| Compound | Space group | Theory | Volume [Å3/atom] |
|---|---|---|---|
| Gd1 Ge2 Pd1 | Cmcm, #63 | DFT-r2SCAN | 19.7 |